the reaction Mo(N(CH3)2)4* + H* → Mo(N(CH3)2)3* + HN(CH3)2* on Mo/Si-terminated tetragonal MoSi2(110) | RPBE//rev-vdW-DF2 (remark: this method puts whole depositions too far uphill) | surface reaction energy ΔE, each adsorbate in its own cell -1.60 eV
β-Si$_{3}$N$_{4}$(0001) with 6.0 × 10¹⁴ NH$_{2}$/cm² and 6.0 × 10¹⁴ NH/cm², etch step (*N)2(*NH)SiF + HF(g) + H2O(g) → (*N)2SiF2···*NH2 + H2O(g) (HF adding across the Si-N back bond (to *NH), with H2O as the proton's relay; biaxially strained by -2%), simulation box with 1.44 nm² in-plane area | HSE06-D3(BJ)//r2SCAN+rVV10 with a ωB97M-V cluster correction (remark: not checked against measurements; other bonds change too) | E$_{rxn}$ (non-interacting products minus non-interacting reactants) 0.32 eV | final-state energy relative to the separated reactants (products still adsorbed) -0.10 eV | desorption energy E$_{des}$ of the volatile product 0.42 eV